Computed values

| Formula | Case | Method | Remark | Electronic energy of the triplet relative to the septet [eV] |
|---|---|---|---|---|
| gaseous Mo(EtCp)⁻ | septet, anion of: (ethylcyclopentadienyl)molybdenum | B2GP-PLYP-D3(BJ)//ωB97X-D3(BJ) | - | 0.39 |
| gaseous Cr(acac)⁻ | septet, anion of: (acetylacetonato)chromium | ωB97M-V//ωB97X-D3(BJ) | the triplet is spin-contaminated, so the true gap may differ much | 0.17 |